{"compound": "MoSi2", "space_group": "I4/mmm, No. 139", "system": "Si-site vacancy (V_Si)", "method": "r2SCAN + transition-state theory with r2SCAN vibrations", "remark": "this method missed its lab check on diffusion in compounds", "log10(D_defect,c / cm² s⁻¹) at 300 °C": -12.9}
{"compound": "Nb monovacancy on the mixed Nb–Si termination of C40-type NbSi2(11-20)", "system": "lowest-energy termination, no surface reconstruction", "method": "RPBE + transition-state theory with r2SCAN vibrations", "remark": "the same calculation in r2SCAN missed its lab check on pure metals' adatoms; a lower path may exist; may not be converged with the cell's size; this ideal face wouldn't be stable in equilibrium", "log10 D of the defect itself, not weighted by its concentration, in cm²/s at 300 °C along [001]": -31.6, "log₁₀ δD (surface mass transport, cm³/s, 100 °C, along [001], stoichiometric)": -59.1, "log₁₀ δD (surface mass transport, cm³/s, 300 °C, along [001], stoichiometric)": -41.3, "log₁₀ δD (surface mass transport, cm³/s, 400 °C, along [001], stoichiometric)": -36.4}
{"compound": "the Mo adatom on Al/Mo-terminated A15 Mo3Al(100)", "system": "ideal cut, lowest-energy termination", "method": "RPBE + transition-state theory with r2SCAN vibrations", "remark": "the same calculation in r2SCAN missed its lab check on pure metals' adatoms; a lower path may exist; this ideal face wouldn't be stable in equilibrium", "log10 of the single-defect diffusivity D in cm²/s at T = 300 °C along the slower of two orthogonal in-plane directions": -20.4, "log₁₀ of the surface diffusion parameter δD_s (cm³/s) for mass transport on a stoichiometric crystal at 100 °C, along the lower-diffusivity of two orthogonal in-plane axes": -46.4, "log₁₀ of the surface diffusion parameter δD_s (cm³/s) for mass transport on a stoichiometric crystal at 300 °C, along the lower-diffusivity of two orthogonal in-plane axes": -33.8, "log₁₀ of the surface diffusion parameter δD_s (cm³/s) for mass transport on a stoichiometric crystal at 400 °C, along the lower-diffusivity of two orthogonal in-plane axes": -30.3}
{"compound": "LuSi", "space_group": "Cmcm, No. 63", "system": "native Lu interstitial (Lu_i)", "method": "RPBE + transition-state theory with r2SCAN vibrations", "remark": "the same calculation in r2SCAN missed its lab check on diffusion in compounds; its lowest form is Lu on Si's site plus Si interstitial", "log10(D_defect,c / cm² s⁻¹) at 300 °C": -17.1}